Computed values

Formula; Space group; Case; Method; Remark; Result
α-quartz SiO2(0001) with 9.7 geminal silanols per nm²; -; "Cl atom (bonded to Hf; one of 4 alike) of intact adsorbed HfCl4, coverage 0.70 per nm²"; r2SCAN on r2SCAN+rVV10 geometries; -; "ground-state q_Bader(Cl) -0.62 e; final-state partial charge on Cl from Bader analysis, including the charge of the core hole 0.10 e; Bader electron gain ΔN of the adsorbate in response to core ionization (overestimates the transferred charge) 0.10; spread of initial-state Cl 2p3/2 binding-energy shifts over like sites (maximum minus minimum) 0.12 eV"
rhombohedral indium gallium zinc oxide; R3m; Ce_{In} center; HSE; -; "dNN(Ce–O) at q = +1 2.24 Å; magnitude of the Ce displacement from its lattice site for defect charge +1 0.09 Å; dNN(Ce–O) at q = 0 2.35 Å; magnitude of the Ce displacement from its lattice site for defect charge 0 0.04 Å"
bare (101) surface of anatase TiO2; -; ordered monolayer of the phosphonic acid C10H6F17O3P (R-PO(OH)2 → RPO3H* + H*, R = 1H,1H,2H,2H-perfluorodecyl, H* on a surface anion), coverage 2.07 molecules nm⁻², 2 per surface cell; BEEF-vdW on rev-vdW-DF2 geometries; "this kind of calculation missed its lab check; such changes were mostly too negative"; WF shift vs. uncoated substrate (flat-band vacuum-level step) 0.08 eV
AlH2(acac) adsorbate on Ru(0001); -; acac: acetylacetonate; rev-vdW-DF2; this method missed its lab check; "Ead (negative = bound) -3.45 eV; reaction energy to form it from solid aluminum and gaseous CH4, H2O and H2 0.78 eV"
bare monoclinic HfO2(001); -; "surface Hf atom (bonded to 4 O, and to Cl of the adsorbate; 0.9 Å below the adsorbate-free surface's top heavy atom) beside reacted SiMe3Cl (split into C3H9Si (on O) and Cl (on Hf)), coverage 0.95 per nm²"; PBEsol ΔSCF on r2SCAN+rVV10 geometries; "its lab check passed, but had no case like this; the surface is metastable, as it has a lower form; other products may be lower; less sure for a transition metal in a compound"; hafnium 4f7/2 core-electron binding energy shift (ΔCEBE) from the same level in the substrate 0.02 eV
TaPt3; P21/m; r2SCAN structure, axes a < b < c; r2SCAN + spin-orbit coupling + Boltzmann transport with a constant mean free path; "the same calculation in r2SCAN missed its lab check; a component's sign depends on the scattering that is assumed; so anisotropic that a polycrystal's value can lie far from the mean"; ordinary Hall coefficient R0 in the weak-field limit at 295 K, averaged over directions (negative for electron-like carriers) -4.88 ×10⁻¹⁰ m³/C
single W adatom atop a coherently strained Pt monolayer on W(110); -; -; r2SCAN+rVV10; "this method missed its lab check on metal adatoms; the added element's arrangement is assumed"; adsorption energy relative to the free atom (negative = bound) -5.104 eV
CHOH(ads) → COH(ads) + H(ads) on the Cu(111) surface; -; -; harmonic transition-state theory on optB88-vdW//rev-vdW-DF2; the same calculation in rev-vdW-DF2 missed its lab check on barriers; "log₁₀ of the forward rate constant kf (s⁻¹) at 200 °C 5.5; log₁₀ of the forward rate constant kf (s⁻¹) at 300 °C 6.8; log₁₀ of the forward rate constant kf (s⁻¹) at 400 °C 7.8; log₁₀(k_−1/s⁻¹), reverse step, per site with θ = 1 for each reacting adsorbate, T = 300 °C 7.9"
gas-phase dissociation SiH3(SMe)⁻ (in loosely held pieces) → SiH3 + SMe⁻; -; -; ωB97M-V//ωB97X-D3(BJ); "not checked against measurements; the ion is at best metastable"; dissociation energy at 0 K 1.71 eV
bare cubic TaN(100), distorted; -; reaction MoO2Cl2 → MoOCl2* + O*, in-plane cell area 1.54 nm², pressure of the gas 10 Pa; transition-state theory on r2SCAN+rVV10; "this method missed its lab check on sticking probabilities; a higher saddle may lie on the way; its electronic state is in doubt; other bonds change too; the ideal slab's distortion is peculiar to this cell; the saddle may be that of another motion; with estimated vibrations"; "lg(A/s⁻¹) for the forward reaction of the adsorbed reactant, T = 250 °C 12.7; log10 of the rate constant from the adsorbed state in s⁻¹ at 250 °C 0.1"
cubic iron; Im-3m; H bound to a monovacancy, FM, with equilibrium vacancies, at 1 bar H2, compound formation neglected; RPBE; not checked against measurements; "log₁₀ solubility of H (H/host atomic ratio) at 100 °C -26.0; log₁₀ solubility of H (H/host atomic ratio) at 400 °C -15.4; log₁₀ solubility of H (H/host atomic ratio) at 800 °C -10.5"
gas-phase dissociative ionization e⁻ + SnMe3(OiPr) → SnMe2(OiPr) + CH3⁺ + 2 e⁻; -; -; B2GP-PLYP-D3(BJ)//ωB97X-D3(BJ); not checked against measurements; thermochemical threshold at 0 K 12.63 eV
aluminum nitride; -; Se_{N} center, in the q = +1 charge state; r2SCAN + T-matrix; "not checked against measurements; the defect's scattering is probably a little low; a weak resonance can come from the cell's size"; phonon-scattering resonance frequency f_res 3.8 THz
(2×1)-reconstructed Si0.5Ge0.5(100) with each dimer atom capped by one Cl; -; reaction Cl* + SiHCl3 → H* + SiCl4, in-plane cell area 1.22 nm², pressure of the gas 10 Pa; transition-state theory on ωB97M-V//r2SCAN+rVV10; "not checked against measurements; one random arrangement of the alloy"; base-10 logarithm of the product desorption rate constant in s⁻¹ at 250 °C 13.0
the reaction Rh(CH2CHCH2)3* + O* → Rh(CH2CHCH2)2(CH2CHCH)* + OH* on Rh(111) precovered with 5.1 O per nm²; -; 1.57 nm² cell; RPBE//rev-vdW-DF2; -; ΔE‡ from the separately adsorbed reactants 0.89 eV
gaseous dicobalt hexacarbonyl tert-butylacetylene (CCTBA); -; C atom (bonded to 4 C), molecule in isolation; r2SCAN on r2SCAN+rVV10 geometries; -; "ground-state q_Bader(C) 0.14 e; final-state partial charge on C from Bader analysis, including the charge of the core hole -0.98 e"
amorphous InGaZnO_x (In/Ga/Zn molar ratio 5/1/6); -; "O atom (neighbours Zn at 1.99 Å (which has 4 O), In at 2.22 Å (6 O), In at 2.22 Å (3 O), In at 2.27 Å (5 O); 3.18 Å from the defect) at an O vacancy (charge +1; the missing O was bonded to 1 In and 3 Zn; nearest metals In at 2.0 Å, Zn at 2.4 Å, Zn at 2.5 Å, Zn at 2.7 Å and Zn at 3.7 Å)"; LAK on r2SCAN geometries; "not checked against measurements; a learned potential made the glass; this form is never the stable one in HSE06"; "isotropic ¹⁷O hyperfine constant a_iso -39.0 MHz; smallest-magnitude principal value of the ¹⁷O hyperfine tensor -28.9 MHz; ¹⁷O HFC tensor principal value of intermediate magnitude -28.9 MHz; principal value of A(¹⁷O) with the largest magnitude -59.2 MHz"
an interstitial O2 molecule in amorphous In-Ga-Zn oxide (In:Ga:Zn = 3:1:2); -; charge -1, as a superoxide ion, with O bonded to Zn at 2.23 Å, In at 2.46 Å, and O bonded to Ga at 2.08 Å; r²SCAN; a learned potential made the glass; "O–O bond length 1.331 Å; harmonic frequency of the defect's highest localized mode with the host clamped 1131 cm-1; mean Bader charge on those oxygen atoms -0.42 e"
monoclinic ZrO2; P21/c; interstitial H, charge 0, spin 1/2, about C1 symmetry, nucleus: Zr with 7 O at 2.13 to 2.26 Å and 1 H at 2.36 Å, with the most spin; HSE; "hardly checked against measurements for such a metal; this charge is never the stable one; the orbital term is left out, and may be large; the isotropic part lacks core polarization"; ⁹¹Zr anisotropic hyperfine coupling constant b (A∥ = a + 2b) -11.1 MHz
OH-terminated amorphous Al2O3 (7.2 OH nm⁻²); -; intact adsorbed HfCl4, θ = 0.90 nm⁻²; r2SCAN on r2SCAN+rVV10 geometries; "one small patch, and a learned potential made the glass; the surface is metastable, as it has a lower form; a bond of the surface opens"; adsorbate-induced vacuum level shift relative to the adsorbate-free surface 1.36 eV
wurtzite Al0.67Sc0.33N(0001) sandwiched between short-circuited Zr(0001) electrodes; -; 8-cation-layer film, minority cations ordered in zigzag chains, hcp-Zr electrodes strained to the film lattice, monodomain; RPBE on r2SCAN+rVV10 geometries; "not checked against measurements; an interface reacted; a band edge may be pinned at the Fermi level"; E⊥ in the film (normal to the film plane, negative if opposing P) 0.3 MV/cm
AB-type thermal ALD of Mo on Mo(110) (A = MoHCp(CO)3, B = H2O); -; doses: 10 Pa for 2 s then 100 Pa for 10 s, with 5 s purges; a mean-field microkinetic model on rev-vdW-DF2 (worse than guessing on published processes); "this model missed its lab check; the model has no sink for the precursor's carbon, so any that stays limits growth; saturation is unsure, as dense layers rebuild the surface; self-limited growth, with solid MoC favoured"; net Mo deposition per ALD cycle at 400 °C 0.94 atoms/nm²